crystal & space group & system & functional & remark & result \\
\hline
(001)-oriented B20 NiSi surface & - & film 6.8 angstroms in thickness & DFT-PBEsol & - & electronic DOS in a window of about ±0.2 eV centered on the Fermi energy 0.393 states/eV per atom \\
Hf2Pd & I4/mmm, tetragonal & - & DFT-PBE & - & electronic DOS in a window of about ±0.2 eV centered on the Fermi energy 0.596 states/eV per atom; Fermi-surface average of vF 4.819 10⁵ m/s \\
Ba2BiSb2 & Immm, orthorhombic & - & DFT-PBEsol & - & electronic DOS in a window of about ±0.2 eV centered on the Fermi energy 0.438 states/eV per atom \\
(11-20)-oriented omega-phase Ti surface & - & film 6.8 angstroms in thickness & PW91 & - & electronic DOS in a window of about ±0.2 eV centered on the Fermi energy 1.958 states/eV per atom \\
(100)-oriented C49 TiSi2 surface & - & film 7.0 angstroms in thickness & DFT-PBE & - & electronic DOS in a window of about ±0.2 eV centered on the Fermi energy 0.594 states/eV per atom \\
TiNiSi2 & - & (001) thin film, film thickness ~10 Å, plane indexed on the ordered lattice, Hf replacing the outermost Ti atoms & DFT-PBEsol & doubtful & electronic DOS in a window of about ±0.2 eV centered on the Fermi energy 0.461 states/eV per atom \\
(11-20)-oriented ZrNbBSi surface & R3m, rhombohedral & film 5.1 angstroms in thickness & WC & - & electronic DOS in a window of about ±0.2 eV centered on the Fermi energy 0.673 states/eV per atom \\
Li2AgCd & F-43m & (110) surface, 4.6 Å film & DFT-PBEsol & doubtful & electronic DOS in a window of about ±0.2 eV centered on the Fermi energy 0.374 states/eV per atom \\